## Sr2Ag3In2 (Cmcm)
r2SCAN results
real part of the dielectric constant at a wavelength of 633 nm: -3.8
imaginary permittivity ε″ at 633 nm: 17

## TlAcTiS4 (P21/m, monoclinic)
r2SCAN+rVV10 results
magnitude of the Ti quadrupole coupling constant: 20.9 MHz
highest Ti NQR frequency: 4.48 MHz